Relaxed structures from a DFT study of C on Al's site in InAl3As4 (P-43m)

They can include metastable forms and reference structures, such as a clean host or a free molecule. Learned potentials proposed many of the starting structures, and made any amorphous part.

A periodic cell (Al17As24CIn6, charge -3), relaxed in DD-RSH-CAM with forces of up to 0.10 eV/Å left:
48
Lattice="-5.7807 -5.7807 5.7807 -5.7807 5.7807 5.7807 -5.7807 0 -11.5614" pbc="T T T"
As -7.227 1.332 -7.521
As -10.071 -1.623 -7.16
Al -8.383 3.115 -6.283
In -5.628 0.016 -5.913
Al -8.614 -3.036 -5.711
In -11.532 -5.681 -5.578
In -11.473 -0.197 -5.385
As -7.193 -1.465 -4.36
As -9.837 1.603 -4.391
As -13.053 4.177 -4.269
As -10.068 -4.161 -4.093
As -13.21 -1.738 -3.92
Al -11.456 2.775 -2.953
Al -8.62 0.014 -2.899
Al -2.849 -0.002 -2.899
C -13.242 -2.612 -2.227
As -9.987 -1.609 -1.709
As -7.234 -4.303 -1.557
As -9.93 4.202 -1.593
As -4.22 -1.545 -1.527
As -12.987 1.458 -1.509
As -7.163 1.495 -1.53
Al -8.62 -2.803 -0.116
In -11.388 -0.133 -0.139
In -5.731 -0.043 0.006
Al -8.598 2.849 -0.036
As -9.949 -4.26 1.445
As -12.968 -1.541 1.413
As -7.245 -1.536 1.521
As -9.995 1.468 1.472
As -7.249 4.235 1.515
As -4.281 1.433 1.581
Al -14.395 -0.013 2.74
Al -11.486 -2.895 2.832
Al -11.518 2.883 2.82
Al -2.947 -0.191 2.911
Al -8.607 -0.003 2.91
Al -5.782 -2.913 2.959
Al -5.792 2.83 2.978
As -7.296 -4.296 4.346
As -10.002 -1.527 4.287
As -4.465 4.385 4.317
As -7.177 1.33 4.408
In -11.535 -0.01 5.772
Al -8.608 2.821 5.75
Al -8.684 -2.937 5.87
As -10.064 1.532 7.286
Al -8.747 0.015 8.735

A periodic cell (Al17As24CIn6, charge -2, atomic moments summing to 0.5 μB), relaxed in r2SCAN:
48
Lattice="-5.7807 -5.7807 5.7807 -5.7807 5.7807 5.7807 -5.7807 0 -11.5614" pbc="T T T"
As -7.22 -1.46 -10.032
Al -8.344 0.458 -8.923
As -9.867 -1.45 -7.356
As -7.235 1.733 -7.163
As -10.092 4.273 -7.224
Al -8.662 -2.942 -5.767
In -5.688 0.044 -5.827
In -11.43 -5.668 -5.656
Al -8.717 2.962 -5.666
In -11.443 -0.295 -5.646
As -7.242 -1.451 -4.313
As -10.046 1.447 -4.222
As -10.049 -4.115 -4.14
As -13.137 -1.808 -4.098
C -12.967 -3.617 -3.297
Al -5.758 -2.855 -2.893
Al -11.544 2.873 -2.868
Al -14.411 -0.074 -2.81
Al -8.663 -0.054 -2.789
Al -2.853 0.026 -2.844
As -10.072 -1.638 -1.603
As -7.245 -4.234 -1.463
As -4.226 -1.518 -1.465
As -12.997 1.458 -1.466
As -7.255 1.514 -1.486
As -9.987 4.296 -1.545
Al -8.668 -2.796 -0.009
In -11.409 -0.093 -0.048
In -5.816 -0.063 0.008
Al -8.645 2.909 0.015
As -9.998 -4.253 1.53
As -13.02 -1.456 1.545
As -10.024 1.522 1.523
As -4.404 1.534 1.451
As -7.248 -1.539 1.586
As -7.268 4.273 1.561
Al -14.415 0.107 2.835
Al -11.549 -2.888 2.89
Al -8.62 0.034 2.921
Al -5.686 -2.87 3.003
Al -5.8 2.844 2.982
As -10.06 -1.464 4.248
As -7.249 -4.272 4.335
As -7.218 1.391 4.445
Al -8.753 -2.894 5.754
In -11.539 0.011 5.815
Al -8.616 2.883 5.854
As -10.005 1.471 7.35
